Calculated properties

Compound & Space group & Functional & Result \\
\hline
La₄CuGa₃ & P4/mmm, no. 123 & r²SCAN & unscreened intraband plasma energy 3.58 eV; minimum unscreened plasma energy over polarizations 3.49 eV; lowest-energy plasmon 11.75 eV; plasmonic quality factor −ε_1/ε_2 at 633 nm 0.16; solar energy absorption of an opaque layer 38 %; visible transmittance T_vis at a film thickness of 10 nm 19 % \\
TbAl2Ge2 & P-3m1 & r²SCAN & unscreened intraband plasma energy 4.80 eV; minimum unscreened plasma energy over polarizations 1.84 eV; lowest-energy plasmon 15.45 eV; interband transition threshold 0.34 eV; solar energy absorption of an opaque layer 48 %; visible transmittance T_vis at a film thickness of 10 nm 28 % \\
Ru₅Zn₂B₄ & Pbam, no. 55 & r²SCAN & unscreened intraband plasma energy 3.08 eV; minimum unscreened plasma energy over polarizations 2.69 eV; lowest-energy plasmon 23.46 eV; solar energy absorption of an opaque layer 49 %; visible transmittance T_vis at a film thickness of 10 nm 21 %; width of the hyperbolic region 0.00 eV \\
Mg₂Al₃ & R-3m, no. 166 & r²SCAN & unscreened intraband plasma energy 8.94 eV; minimum unscreened plasma energy over polarizations 8.79 eV; lowest-energy plasmon 13.78 eV; plasmonic quality factor −ε_1/ε_2 at 633 nm 2.0; solar energy absorption of an opaque layer 10 %; visible transmittance T_vis at a film thickness of 10 nm 12 % \\